According to DFT-PBEsol, GaN:Zn,Hf (16.7 and 16.7 cat%, respectively), layered hexagonal structure with the layers fixed flat (stress-free, one quasi-random Ga32Zn8Hf8N48 cell) (remark: not checked against measurements) has a total energy difference with respect to the wurtzite phase of 265.4 meV per formula unit.
At the CCSD(T)//ωB97X-D3(BJ) level, the gas-phase dissociative electron attachment e⁻ + MoCl2(CO)2 → MoCl(CO)2⁻ + Cl (remark: not checked against measurements) shows a thermochemical onset at 0 K of 1.39 eV.
According to ωB97M-V//ωB97X-D3(BJ), the gas-phase dissociative ionization e⁻ + B(OMe)3 → B(OMe)2 + OCH3⁺ (rearranged) + 2 e⁻ (remark: not checked against measurements) has a thermochemical onset at 0 K of 12.96 eV.
According to HSE06 on r2SCAN geometries, Sn on Si's site at the 90° Shockley partial in Si (space group Fd-3m) (Burgers vector 1/6⟨112⟩, line along ⟨110⟩, glide plane (111), core structure: glide set, with the single-period reconstruction, one defect per 15.4 Å of line) (remark: the same calculation in r2SCAN missed its lab check) has an E_b to the dislocation (q = 0, E_b > 0 attractive) of 0.49 eV.
According to PBE0-D3(BJ), the gas-phase reaction Fe(dmamp)3 → Fe(dmamp)2 + dmamp (dmamp: 1-dimethylamino-2-methyl-2-propoxo) (remark: not checked against measurements; a ground state's spin is unsure) has a BDE_298 of 243.7 kJ/mol and a reaction entropy ΔS_r (298 K, 1 bar) of 228 J/(mol K).
According to r2SCAN+rVV10//rev-vdW-DF2, the reaction Ru(C2H5)Cp(CO)2(g) + (CH3)3CNH2(g) → Ru(s) + 5 C2H4(g) + HCN(g) + 2 CO(g) (remark: this method missed its lab check, putting depositions too far uphill) has a reaction energy without zero-point or thermal corrections of 7.34 eV, a ΔG_rxn (200 °C, each gas at 1 bar) of 2.26 eV, a ΔG_rxn (300 °C, each gas at 1 bar) of 1.31 eV and a ΔG_rxn (400 °C, each gas at 1 bar) of 0.38 eV.
At the PBEsol + dilute-defect thermodynamics level, aluminum on the platinum site (Al_{Pt}) in Pt2Al3 (space group #164) (remark: not checked against measurements) shows an effective formation energy at 300 °C in the stoichiometric crystal of 1.68 eV, an E_f^eff (300 °C, 0.2 at.% excess Al) of 0.00 eV and an E_f^eff (300 °C, 0.2 at.% excess Pt) of 3.70 eV.
According to DFT-PBEsol, RuAl (space group #221) (under a constant hydrostatic pressure of 8 GPa, in tension along [100], other stresses relaxed, stress and strain counted from the hydrostatic state) (remark: not checked against measurements) has an ideal tensile strength σ_ideal at the first Cauchy stress maximum of 26.1 GPa and an engineering tensile strain at peak stress of 15 %.